Calculated properties

Crystal; Space group; Case; Method; Defect formation energy [eV]
NbVC; P3m1; neutral B interstitial, 27-atom cell, from the pure elements; DFT (PBEsol); -0.92